First-principles data

At the r2SCAN+rVV10 level, the hexagonal WC (10-11)/orthorhombic PdGe (011) interface shows an interfacial work of separation of 2.85 J/m^2, a shortest distance across the interface of 2.26 Å and an interfacial contact potential of -0.474 eV. According to r2SCAN+rVV10, the NaCl-type LiI (100)/hexagonal CaAgAs (10-10) interface, fit 2 has an interfacial work of separation of 0.707 J/m^2, a shortest distance across the interface of 2.53 Å and an interface dipole of -0.187 eV. At the r2SCAN+rVV10 level, the TiO2 (112) (I41/amd)/cubic BaSe (100) interface shows an interfacial work of separation of 0.376 J/m^2, a shortest distance across the interface of 2.79 Å and an interface dipole of 0.697 eV. At the r2SCAN+rVV10 level, the cubic NdSe (100)/cubic GaAs (100) interface (remark: this method failed a lab check: work of separation) shows an interfacial work of separation of 1.15 J/m^2. According to r2SCAN+rVV10, P63mc AlN(11-20) on F-43m BeSe(110) has an interfacial work of separation of 0.889 J/m^2, a shortest distance across the interface of 1.60 Å and an interface dipole of -1.60 eV. At the r2SCAN+rVV10 level, the cubic PbTe (100)/orthorhombic Cd2GeAs4 (001) interface shows an interfacial work of separation of 0.376 J/m^2, a shortest distance across the interface of 3.01 Å and an interface dipole of -0.422 eV. At the r2SCAN+rVV10 level, the tetragonal LiOH (001)/B1 NaH (100) interface shows an interfacial work of separation of 0.471 J/m^2, a shortest distance across the interface of 1.56 Å and an interface dipole of -0.890 eV. At the r2SCAN+rVV10 level, the monoclinic Ga2O3 (100)/chalcopyrite CuAlTe2 (001) interface shows an interfacial work of separation of 0.185 J/m^2, a shortest distance across the interface of 3.21 Å and an interface dipole of 0.318 eV. At the r2SCAN+rVV10 level, the tetragonal NiF2 (100)/M-GdNbO4 (010) interface shows an interfacial work of separation of 1.60 J/m^2, a shortest distance across the interface of 2.02 Å and an interface dipole of 1.30 eV. According to r2SCAN+rVV10, Im-3m Ta(110) on Pnma PtSi(100) has an interfacial work of separation of 4.18 J/m^2, a shortest distance across the interface of 2.40 Å and an interfacial contact potential of -0.150 eV. According to r2SCAN+rVV10, the orthorhombic TiSi (110)/cubic In2O3 (110) interface (remark: this method failed a lab check: work of separation) has an interfacial work of separation of 2.39 J/m^2. At the r2SCAN+rVV10 level, the face-centered cubic Au (111)/hexagonal MgTe (10-10) interface (remark: this method failed a lab check: work of separation) shows an interfacial work of separation of 0.969 J/m^2. According to r2SCAN+rVV10, the hexagonal MgTe (10-10)/cubic BaS (100) interface has an interfacial work of separation of 0.568 J/m^2, a shortest distance across the interface of 2.47 Å and an interface dipole of 1.98 eV. At the r2SCAN+rVV10 level, the tetragonal Zr3GeO8 (001)/hexagonal GaN (10-10) interface shows an interfacial work of separation of 1.72 J/m^2, a shortest distance across the interface of 1.93 Å and an interface dipole of 0.226 eV. According to r2SCAN+rVV10, the B1 LiH (100)/rhombohedral InGaZnO4 (11-20) interface has an interfacial work of separation of 0.888 J/m^2, a shortest distance across the interface of 1.75 Å and an interface dipole of -0.613 eV. According to r2SCAN+rVV10, the cubic ZnS (111)A/trigonal SnSe2 (0001) interface has an interfacial work of separation of 0.409 J/m^2, a shortest distance across the interface of 2.78 Å and an interface dipole of 0.171 eV. At the r2SCAN+rVV10 level, the bct In (101)/trigonal Mg4Ta2O9 (0001) interface (remark: this method failed a lab check: work of separation) shows an interfacial work of separation of 0.611 J/m^2. According to r2SCAN+rVV10, MgGa2O4 (001) covered by Re (0001) (remark: this method failed a lab check: a work of adhesion's change between two substrates) has an interfacial work of separation of 1.14 J/m^2, a work of adhesion (capped at twice the metal surface energy) of 1.14 J/m^2 and a Young contact angle θ_Y of 130 degrees. According to r2SCAN+rVV10, the orthorhombic SrGd2O4 (100)/monoclinic V2O5 (001) interface has an interfacial work of separation of 0.796 J/m^2, a shortest distance across the interface of 2.47 Å and an interface dipole of -3.07 eV. At the r2SCAN+rVV10 level, Pb-terminated PbTiO3 (100) covered by Ir (001) (remark: this method failed a lab check: a work of adhesion's change between two substrates) shows an interfacial work of separation of 1.23 J/m^2, a work of adhesion (capped at twice the metal surface energy) of 1.23 J/m^2 and a Young contact angle θ_Y of 131 degrees. At the r2SCAN+rVV10 level, P63/mmc Hf2S(0001) on Pnma SrCaSn(001) (remark: this method failed a lab check: work of separation) shows an interfacial work of separation of 1.79 J/m^2. At the r2SCAN+rVV10 level, the hexagonal ZnO (11-20)/hexagonal perovskite Ba5Nb4O15 (0001) interface shows an interfacial work of separation of 0.869 J/m^2, a shortest distance across the interface of 2.04 Å and an interface dipole of 2.22 eV. At the r2SCAN+rVV10 level, the tetragonal Sr3Ti2O7 (001)/cubic ZnGa2O4 (100) interface shows an interfacial work of separation of 1.68 J/m^2, a shortest distance across the interface of 1.92 Å and an interface dipole of -4.09 eV. According to r2SCAN+rVV10, P63/mmc Sr(10-11) on C2/m TiO(201) has an interfacial work of separation of 1.87 J/m^2, a shortest distance across the interface of 2.46 Å and an interfacial contact potential of -0.0491 eV. At the r2SCAN+rVV10 level, the cubic SiC2N4 (110)/tetragonal CuInS2 (110) interface shows an interfacial work of separation of 0.365 J/m^2, a shortest distance across the interface of 2.12 Å and an interface dipole of -0.205 eV. At the r2SCAN+rVV10 level, Ir(001) on LiF(001) (rock salt structure) (remark: this method failed a lab check: a work of adhesion's change between two substrates) shows an interfacial work of separation of 0.440 J/m^2, a work of adhesion (capped at twice the metal surface energy) of 0.442 J/m^2 and a Young contact angle θ_Y of 151 degrees. According to r2SCAN+rVV10, the hexagonal Mg (0001)/tetragonal FePd (101) interface has an interfacial work of separation of 2.57 J/m^2, a shortest distance across the interface of 2.53 Å and an interfacial contact potential of -0.884 eV. According to r2SCAN+rVV10, the cubic Fe (100)/D03 Fe3Si (100) interface, fit 3 has an interfacial work of separation of 5.77 J/m^2, a shortest distance across the interface of 2.42 Å and an interfacial contact potential of -0.374 eV. According to r2SCAN+rVV10, the tetragonal ZnGeP2 (100)/tetragonal CuBSe2 (101) interface has an interfacial work of separation of 1.17 J/m^2, a shortest distance across the interface of 2.18 Å and an interface dipole of -0.131 eV. According to r2SCAN+rVV10, the cubic AlAs (110)/orthorhombic Sr3GeO (100) interface has an interfacial work of separation of 1.16 J/m^2, a shortest distance across the interface of 2.34 Å and an interface dipole of 2.37 eV. At the r2SCAN+rVV10 level, the monoclinic Lu2SiO5 (10-1)/monoclinic Y2SiO5 (10-1) interface, fit 2 shows an interfacial work of separation of 2.66 J/m^2, a shortest distance across the interface of 2.12 Å and an interface dipole of 0.289 eV. At the r2SCAN+rVV10 level, the cubic La (111)/hexagonal Zr (0001) interface shows an interfacial work of separation of 2.47 J/m^2, a shortest distance across the interface of 3.09 Å and an interfacial contact potential of -1.00 eV.